Calculations on the reaction (Cp)* → cyclo[CCHCHCHCH]* + H* on Rh(211) with rev-vdW-DF2 (remark: not checked against measurements) yield a ΔEr (each adsorbed species calculated separately) of 0.12 eV.
With rev-vdW-DF2 on r²SCAN+rVV10 geometries, we obtain for the reaction Al-O + NH3 → Al-NH2 + H-O of one molecule with one Al-O bond in HfAl2O5 in the amorphous state (for cleavage of one 1.8 Å bond selected for a low transition-state energy, where the attacked Al has 4 O neighbors and the departing O has 3 Al neighbors, with angles of 120° and 131° to the bond at that O) (remark: the same calculation in r2SCAN+rVV10 missed its lab check on reaction energies; a learned potential made the glass; other bonds change too; the search is unsure in glasses with a metal; includes a lasting rearrangement of the glass) a ΔE_rxn (vs. free molecule + empty glass, negative = favourable) of 0.19 eV.
Calculations on the reaction Ti(C6H6)2* → Ti(C6H6)* + C6H6* on Al-terminated γ-TiAl(110) with RPBE//rev-vdW-DF2 (remark: this method puts whole depositions too far uphill; may include the slab's own magnetism) yield a ΔEr (each adsorbed species calculated separately) of -1.40 eV.
With RPBE//rev-vdW-DF2, we obtain for the elementary step SiI(CH3)3* + * → Si(CH3)3* + I* on Cu(111) (remark: not checked against measurements) a ΔEr (each adsorbed species calculated separately) of -0.23 eV.
With optB88-vdW//rev-vdW-DF2, we obtain for Br transfer to the surface (SiH3Br* → SiH3* + Br*) on the Si-terminated C54-TiSi2(111) slab with a preadsorbed Si adlayer of 17.6 atoms nm⁻² (simulation cell of 1.36 nm² in the surface plane) (remark: not checked against measurements; the surface itself rearranges; the layer rearranges into a lower form than its reference; the layer has a lower arrangement that the search missed; the search may have missed a lower arrangement of the layer) a ΔEr (each adsorbed species calculated separately) of -1.82 eV.
With r²SCAN+rVV10, we obtain for the reaction SiH2Cl* → SiH2* + Cl* (decomposition of an adsorbed fragment; the group's Cl moves to a surface Ge atom that is three or more bonds from its site, and its Si atom bonds to a surface Ge atom that is two bonds from its site) at the two atoms of one dimer (Ge-SiH2Cl and Sn-Cl) on clean Ge(001)-(2×1) apart from the reaction site (2.56 nm² slab cell) (remark: not checked against measurements) a reaction energy for forming the product at the most favourable site found of 0.01 eV.
Calculations on the surface reaction Al(CH3CH(CH2)CH3)(acac)(ads) → Al(acac)(ads) + CH3CH(CH2)CH3(ads) on the Al/Ni termination of NiAl(110) (acac: acetylacetonate) with optB88-vdW//rev-vdW-DF2 (remark: this method puts whole depositions too far uphill) yield a ΔEr (each adsorbed species calculated separately) of 0.80 eV.
With optB88-vdW//r²SCAN+rVV10, we obtain for the reaction AlMe3 → C3H8Al* + H* (by C-H scission; AlMe3 = trimethylaluminium) on clean (0001) facet of Ru (lateral cell area: 1.01 nm²) (remark: not checked against measurements; other bonds change too) an energy change of reaction from isolated reactants to adsorbed products of -2.37 eV.
With r²SCAN+rVV10//rev-vdW-DF2, we obtain for the elementary step C2H5* + * → C2H4* + H* on Ir(211) (remark: not checked against measurements) a ΔEr (each adsorbed species calculated separately) of -0.77 eV.
Calculations on the reaction PhEt* → cyclo[C(CHCH3)CHCHCHCHCH]* + H* on Mo(110) (PhEt: ethylbenzene) with RPBE//rev-vdW-DF2 (remark: not checked against measurements) yield a ΔEr (each adsorbed species calculated separately) of -0.30 eV.
Calculations on the reaction O-H* + Hf(OiPr)4 → O-Hf(OiPr)3* + iPrOH (Hf(OiPr)4 = tetraisopropoxohafnium) at a full inhibitor layer of acetic acid (bound by AcOH + OH* → C2H3O2* + H2O; 3.4 per nm²), less one molecule per cell, on a-SiO2 with a surface OH coverage of 4.1 per nm² (lateral cell area: 1.45 nm²) with HSE06-D3(BJ)//r²SCAN+rVV10 (remark: not checked against measurements; one patch of a glass that a learned potential made; the slab has a lower form) yield an energy change of reaction from isolated reactants to adsorbed products of -1.80 eV.
With r²SCAN+rVV10, we obtain for the reaction MoCl4* + H2 → MoHCl3* + HCl on hydroxylated monoclinic ZrO2(-111), with 4.5 bridging OH per nm², carrying the product of MoCl5 → MoCl4* + Cl* (lateral cell area: 1.33 nm²) (remark: not checked against measurements; the precursor's own reaction is doubtful; the reference surface relaxed to a lower form) an energy change of reaction from isolated reactants to adsorbed products of 1.31 eV, an overall energy change of reaction from isolated reactants to isolated products of 1.67 eV and an energy required to desorb the gaseous product of 0.36 eV.